DFT results

Within SCAN, TaNb2VC2 (space group Cm) (+2.4% uniaxial strain along [100]) is found to have a density of states within about 0.2 eV of the Fermi level of 0.319 states/eV per atom. ZrPdSe₄ (zirconium palladium selenide) (space group #10) (-1.2% strain applied along the [001] axis) was studied in rev-vdW-DF2, where its density of states within about 0.2 eV of the Fermi level equals 0.318 states/eV per atom, its energy relative to the unstrained cell equals 0.636 meV/atom and its uniaxial stress, positive in tension equals -0.614 GPa.